Calculated properties

* bis(1-dimethylamino-2-propoxo)nickel adsorbed on α-cristobalite SiO2(101) with 4.9 single silanols per nm², intact molecule, surface coverage 0.61 nm^-2: ωB97M-V//r²SCAN+rVV10 (remark: the same calculation in r2SCAN+rVV10 missed its lab check) adsorption energy, defined as E(adsorbate/surface) − E(surface) − E(free adsorbate) -1.81 eV
* gaseous GaCl(NMe3), name: chloro(trimethylamine)gallium: ωB97M-V//ωB97X-D3(BJ) 2S+1 (ground state) 1
* copper (Cu) [Fm3̄m], adsorbed H* on the (111) facet, unreconstructed, with the B step (close-packed, with a triangular microfacet), on the vicinal (332) surface with terraces 11.7 Å wide, one H per 7.6 Å of step, with H at the step, bonded to 2 Cu of the step's foot, 1 Cu of the terrace and 1 Cu of the step's edge: GGA-PBEsol (remark: not checked against measurements; on a coarse k-mesh; may be a saddle) energy relative to the most stable step site 0.19 eV
* one layer of pseudomorphic Pd on W(110): r²SCAN+rVV10 (remark: the added element's arrangement is assumed) Pd d-band center relative to EF, topmost layer -2.68 eV
* baddeleyite-type hafnium oxide, substitutional Au impurity at the Hf site, charge -3, atom: O with 2 Hf at 1.99 to 2.17 Å, 1 Au at 2.01 Å and 2 O at 2.42 to 2.58 Å, 2.0 Å from the defect: HSE06 ΔSCF on r²SCAN geometries (remark: such values missed their lab check) O 1s BE shift referenced to the same crystallographic site in the pristine host -0.68 eV, O 1s core-level shift with respect to the site-averaged pristine bulk value -0.94 eV
* vacant O site near the amorphous HfO₂/monolayer WSe₂ interface, interface 2, depth 2.0 Å into a-HfO₂, 3 hafnium neighbors: HSE06+D3(BJ) (remark: one site in one model; the defect moves or rebonds away from this site; a lower structure may be missing; this method missed its lab check) +2/0 transition energy above the valence-band top of single-layer WSe₂ 0.75 eV, transition level below conduction band of monolayer WSe2 (+2/0) 1.00 eV, ε(+2/0) − E_VBM, a-HfO₂ 3.04 eV, separation between the amorphous HfO₂ conduction-band edge and the +2/0 trap level, EC − Et 2.52 eV
* silicon-I, substitutional Zn adjacent to the Fe interstitial, charge -1, spin 3/2, about C3v symmetry, nucleus: Si with 4 Si at 2.34 to 2.37 Å, 4.44 Å from the atom with the most spin, mean of 6 alike: DD-PBE0 on HSE06 geometries (remark: the isotropic part lacks core polarization) Fermi-contact hyperfine coupling a for silicon-29 -3.05 MHz, ²⁹Si anisotropic HFCC A_aniso (A∥ = A_iso + 2A_aniso) -0.44 MHz
* RuAl [Pm-3m], free-standing 1.05 nm thick (110) film, 5 atomic layers, with 7.9 Cl atoms/nm² adsorbed in an ordered layer on the top face: r2SCAN meta-GGA (remark: magnetic here, unlike the bulk, perhaps spuriously) separation of atomic planes 1 and 2 from the top after relaxation 2.036 Å, separation of atomic planes 2 and 3 from the top after relaxation 2.117 Å, separation of atomic planes 3 and 4 from the top after relaxation 2.099 Å
* gaseous (diisopropylamino)silane (SiH3(NiPr2)), C atom (bonded to H, N and 2 C; one of 2 alike), in the isolated-molecule limit: RPBE ΔSCF on r²SCAN+rVV10 geometries C 1s CEBE (vs. vacuum, calibrated to one measured line) 291.24 eV, C 1s chemical shift referenced to the carbon atom bonded to 4 H in the free CH₄ molecule 0.40 eV
* Si(001)-(2×1):H surface, apart from the reacting sites, reaction Ga(CH3)3(g) → Ga(CH3)2* + CH3* (dissociative adsorption; Ga(CH3)2 goes to the Ge atom and CH3 to the Si atom) at the two atoms of one dimer (bare Si and bare Ge), 2.36 nm² slab cell: r²SCAN+rVV10 r(Ga-Ge), bond formed, in the product geometry 2.43 Å, r(C-Si), bond formed, in the product geometry 1.89 Å
* RhAl (CsCl prototype), Σ3 (111)[11̄0] symmetric tilt grain boundary, W on Rh site, Rh-site substitution at the loosest site, GB area per solute 0.61 nm²: r2SCAN meta-GGA (remark: not checked against measurements) ΔE_seg from a substitutional site in bulk RhAl (negative = attractive) -0.85 eV
* a 6-atom Cu cluster on Ru(0001), lowest form found, unreacted with the surface: r²SCAN+rVV10 (remark: this method missed its lab check) formation energy per metal atom (reference: bulk metal) 0.16 eV, binding energy per atom relative to free atoms (positive = bound) 3.97 eV, energy cost of dividing into two surface-bound clusters with 4 and 2 atoms 0.77 eV, energy cost of dividing into two surface-bound clusters with 3 and 3 atoms 0.70 eV
* (1 1 0) antiphase domain boundary with translation vector 1/2[1 1̄ 1] in ScAl with the CsCl structure: RPBE (remark: not checked against measurements) APB energy 0.316 J/m2
* free-standing (011) slab of polar orthorhombic (Pca21) ZrO₂ with 8 cation layers, c as the polar axis, biaxial strain of +3%, no adsorbates, positive and negative faces defined by the unrelaxed slab's polarization: one-shot HSE06 on r²SCAN+rVV10 orbitals and geometries (remark: not checked against measurements; the film left that phase as it relaxed, and what it became depends on the search) (E_slab − N·E_bulk)/(2A), with E_bulk at the same strain as the slab 1.181 J/m2, energy relative to the unstrained bulk monoclinic (P21/c) phase 495.0 meV per cation
* Zr₅CSb₃ [P6₃/mcm], geometry optimized at the r²SCAN level: LAK + Boltzmann transport with a constant mean free path (remark: not checked against measurements) transverse ordinary magnetoresistance Δρ/ρ0 (three-axis mean, B × mean free path = 100 T·nm) 5.0 %, transverse ordinary magnetoresistance Δρ/ρ0 (three-axis mean, B × mean free path = 1000 T·nm) 110 %, relative resistivity change from orbital motion in a longitudinal magnetic field, averaged over three axes at Bℓ = 100 T nm 2.8 %, relative resistivity change from orbital motion in a longitudinal magnetic field, averaged over three axes at Bℓ = 1000 T nm 41 %
* gas-phase abstraction reaction of HfF₄ with CH₃ to give HfF₃ and CH₃F: transition-state theory with Eckart tunneling on ωB97M-V//ωB97X-D3(BJ) (remark: not checked against measurements; strong spin-orbit coupling is left out) log10 of the high-pressure-limit rate constant (cm³ molecule⁻¹ s⁻¹) at 100 °C -41.4, log10 of the high-pressure-limit rate constant (cm³ molecule⁻¹ s⁻¹) at 200 °C -35.2, log10 of the high-pressure-limit rate constant (cm³ molecule⁻¹ s⁻¹) at 300 °C -31.1, log10 of the high-pressure-limit rate constant (cm³ molecule⁻¹ s⁻¹) at 400 °C -28.2
* dissociation of adsorbed SiBrCl₂ into adsorbed SiBrCl and Cl on Si/Ti-terminated C54 TiSi₂(131) (a < b < c setting): harmonic transition-state theory on RPBE//rev-vdW-DF2 log10 of the forward rate coefficient in s⁻¹ at 200 °C 10.7, log10 of the forward rate coefficient in s⁻¹ at 300 °C 11.0, log10 of the forward rate coefficient in s⁻¹ at 400 °C 11.2, 300 °C reverse rate constant per site at unit coverages, log10(k/s⁻¹) 0.7
* a free-standing (01-12) film of 8 cation layers cut from α (corundum, R-3c) Al2O3, indexed on a 4.8 × 4.8 × 13.0 Å cell, bare: r²SCAN+rVV10 (remark: not checked against measurements) γ_surf (mean of both faces) 2.19 J/m2, energy relative to the bulk α (corundum, R-3c) phase 414.9 meV per cation, absolute vacuum-level difference between the two surfaces 0.00 eV
* Rh [Fm-3m], Nb on Rh's site: r2SCAN meta-GGA relaxation volume in a 216-site supercell 3.6 Å3, minimum interatomic distance between the defect atom and Rh 2.69 Å, QTAIM charge of the Nb defect atom 1.52 e
* amorphous InGaZnO₄ (a-InGaZnO₄), Ga atom (bonded to 4 O; 3.86 Å from the defect) at an O vacancy holding two H (charge +2; as one H on metal and a hydroxyl; the missing O was bonded to 3 In and 1 Zn; nearest metals In at 1.8 Å, Zn at 2.0 Å, In at 2.4 Å, In at 2.6 Å and Ga at 3.5 Å): r2SCAN meta-GGA (remark: not checked against measurements; a learned potential made the glass; includes a lasting rearrangement of the glass; without the cell's charged background, about 0.2 eV higher per unit of positive charge; with the core hole its sign may differ) initial-state gallium 1s core-electron binding energy minus its mean value in the film without defects -0.17 eV, defect-induced initial-state shift in the Ga 1s binding energy of the same atom -0.07 eV
* oxidation of the Si-Si bond in the silicon cluster model SiH₂(OH)-SiH₂OH by H₂O₂ in aqueous solution, 3 extra explicit H2O, [etchant] = 1 M, multistep oxidation pathway: ωB97M-V/SMD//B3LYP-D4 (remark: this method missed its lab check) Gibbs free energy of activation ΔG‡ at 25 °C for the greatest climb from the reactants or any previously reached minimum 88.5 kJ/mol, log₁₀(k_TST/s⁻¹) per bond (25 °C, [etchant] = 1 M) -2.7, log_10 of the per-bond second-order Eyring rate constant (M⁻¹ s⁻¹) at 25 °C in the dilute limit -2.7
* P42/nmc tetragonal ZrO₂, Gd on 12.5% of cation sites, compensating O vacancies on 3.12% of O sites, -2% biaxial strain relative to the polar phase's (001) plane, lowest-energy orientation for this phase, one Zr₂₈Gd₄O₆₂ SQS cell: r²SCAN+rVV10 mean net Bader charge of Gd 2.22 e, mean net Bader charge of Zr 2.69 e, mean net Bader charge of O -1.36 e
* W_2 cluster on the clean wurtzite ZnO(101̄0) surface, most stable flat-lying geometry: r²SCAN+rVV10 minimum W-W interatomic distance in the cluster 2.25 Å, shortest distance to a surface O atom 1.95 Å, sum of the Bader charges of the cluster atoms 0.89 e, cluster net spin magnetic moment from Hirshfeld analysis 0.0 μB, cluster–support adhesion energy, E_adh (gas-phase cluster fixed in the adsorbed geometry as reference, positive for binding) 5.19 eV
* boron nitride (BN) [F4̄3m], substitutional Mg impurity at the B site: HSE06 hybrid DFT nearest-neighbour distance dNN of Mg (neighbour: N), charge +1 1.83 Å, Δr(Mg) from the lattice site, q = +1 0.02 Å, nearest-neighbour distance dNN of Mg (neighbour: N), charge -1 1.81 Å, Δr(Mg) from the lattice site, q = -1 0.00 Å
* SiH₂Cl adsorbed on the ScSi (010) face terminated by scandium and silicon (c axis shortest, b axis longest): RPBE//rev-vdW-DF2 (remark: the same calculation in rev-vdW-DF2 missed its lab check; some starts fell apart, so it may be short-lived) energy of formation from SiH₄(g), HCl(g) and H₂(g) -1.57 eV
* O_i in a-In-Ga-O (In:Ga = 1:1), charge 0, as a peroxide ion, with O bonded to Ga at 1.96 Å, Ga at 2.01 Å, and O bonded to Ga at 1.89 Å: r2SCAN meta-GGA (remark: a learned potential made the glass) O–O bond length 1.481 Å, highest harmonic vibrational frequency of the defect atoms (host fixed) 882 cm⁻¹, mean Bader atomic charge QB of the specified O atoms -0.72 e
* dissociative (e,2e) reaction of gas-phase SnBr₄ leading to neutral SnBr₃ and the Br⁺ ion: ωB97M-V//ωB97X-D3(BJ) (remark: not checked against measurements) 0 K thermochemical limit for the reaction 14.59 eV
* rutile-phase TiO₂, (100) film clamped to the lattice of RuO2, space group Pnn2, the ideal rutile cell's axes, single domain at 0 K and fixed strain: GGA-PBEsol (remark: the same calculation in r2SCAN+rVV10 missed its lab check; the cell is polar, so this may be a frozen ferroelectric's response; undoped rutile TiO2 comes out much too soft) mean static relative permittivity 84.8, total (electronic + ionic) out-of-plane dielectric constant 103, εs along a 103, static κ along the b axis 88.9, static dielectric constant along c 62.1
* zinc-blende gallium arsenide, substitutional O impurity at the As site adjacent to a Ga vacancy, charge -2, atom: As with 3 Ga at 2.41 to 2.42 Å, 2.2 Å from the defect: HSE06 ΔSCF on r²SCAN geometries (remark: such values missed their lab check; one k-point can split like atoms by about 0.3 eV) As 3d core-electron binding energy shift (ΔCEBE) relative to the pristine lattice -1.19 eV
* gaseous ZrCp⁺, cation of: (cyclopentadienyl)zirconium: ωB97M-V//ωB97X-D3(BJ) 2S+1 (ground state) 3
* reaction [Cu(H₂O)₄]⁺ + C₂H₇NO ⇌ [Cu(C₂H₇NO)(H₂O)₂]⁺ + 2 H₂O in water, ligand, in any protonation state: ethanolamine: ωB97M-V/SMD//B3LYP-D4 with no outer waters (remark: this method missed its lab check; the method's mean absolute error on like measurements is 8.1 log units) log10 of the stability constant at 25 °C 6.5, standard molar Gibbs energy of reaction at 25 °C -37.3 kJ/mol
* indium zinc oxide (amorphous, 5 In per 1 Zn), In atom (bonded to 6 O at 2.07 to 2.37 Å), sample 2, generated by quenching, no defect introduced: HSE06 on r²SCAN geometries (remark: such values missed their lab check, which had only other elements; a learned potential made the glass) nuclear quadrupole interaction constant C_Q(¹¹⁵In) -173 MHz